Calculated properties

Calculations on a neutral O interstitial in Rh9Co2Zn [P4/mmm] (48-atom cell) with GGA-PBEsol (remark: doubtful) yield a total spin magnetic moment of the cell of 24.09 Bohr magnetons.
With r²SCAN, we obtain for a neutral Ca-on-In antisite in orthorhombic CaInAlS₄ [#63] (28 atoms/cell) (remark: doubtful) a total spin magnetic moment of the cell of 0.333 Bohr magnetons and a largest single-site spin moment (m_max) of 0.111 Bohr magnetons.
With PBEsol+D3(BJ), we obtain for As substituting for S in Be3ZnS2Se2 [Cmm2] (1 in 8) (remark: doubtful: the moment doesn't fit the electron count, so bands are partly filled on this k-mesh) a total spin magnetic moment of the cell of 0.630 Bohr magnetons and a largest single-site spin moment (m_max) of 0.126 Bohr magnetons.
With GGA-PBEsol, we obtain for a neutral Al monovacancy (site 2 of 2) in rhombohedral Zn₃Al₂Te₆ [#146] (33 atoms/cell) (remark: doubtful: the moment doesn't fit the electron count, so bands are partly filled on this k-mesh) a total spin magnetic moment of the cell of 0.555 Bohr magnetons and a largest single-site spin moment (m_max) of 0.049 Bohr magnetons.